First-principles data

Task: estimate the DFT (r2SCAN) result for IrRh4V5 [P4/mmm].
Answer: mean V Bader volume 9.7 Å3, mean Rh Bader volume 17.1 Å3 and mean Ir Bader volume 18.1 Å3

Task: estimate the DFT (r2SCAN) result for AuBaIn4 [Cmcm].
Answer: interband imaginary permittivity ε″ at 0.5 eV 95, interband imaginary permittivity ε″ at 0.75 eV 68, interband imaginary permittivity ε″ at 1 eV 51, interband imaginary permittivity ε″ at 1.25 eV 45, interband imaginary permittivity ε″ at 1.5 eV 34 and interband imaginary permittivity ε″ at 2 eV 19

Q: What does DFT (r2SCAN) give for MgTi6Pd12 [R-3]?
A: The plasma frequency ωp is 1.39 eV, the rms band velocity at the Fermi level is 1.24 ×10⁵ m/s, the ρ0λ product is 34.8 ×10⁻¹⁶ Ω m², the ωp,min is 1.32 eV, the ωp,max is 1.52 eV and the figure of merit ρλ along the optimal transport axis is 29.5 ×10⁻¹⁶ Ω m².

Task: estimate the DFT (r2SCAN) result for Zr3N [Cmme].
Answer: principal component of the electric field gradient at the nitrogen site 0.14 ×10²¹ V/m², EFG asymmetry parameter η at the N site 0.44, absolute value of eQV_zz/h at the nitrogen nucleus 0.069 MHz and highest ν_NQR(N) 0.059 MHz

Q: What does DFT (r2SCAN) give for Pt3Zr7 [P63mc]?
A: The mean Zr Bader volume is 17.9 Å3 and the mean Pt Bader volume is 30.2 Å3.

Q: What does DFT (r2SCAN) give for CNZr2 [P4/mmm]?
A: The average Bader charge of Zr is 2.02 e, the average Bader charge of C is -2.11 e and the average Bader charge of N is -1.92 e.

Q: What does r²SCAN + SOC give for AgAsBaSe3 [C2/m]?
A: The band gap Eg including spin-orbit coupling (r2SCAN) is 0.87 eV.

Task: estimate the DFT (r2SCAN) result for Ag9In3Sr2 [Cmcm].
Answer: 4d-projected electron count per Ag site in the occupied bands 9.8, EF-referenced center of mass of the occupied Ag 4d partial DOS -4.98 eV, 5s-projected electron count per In site in the occupied bands 1.5, EF-referenced center of mass of the occupied In 5s partial DOS -5.82 eV, 5p-projected electron count per In site in the occupied bands 2.9 and EF-referenced center of mass of the occupied In 5p partial DOS -2.45 eV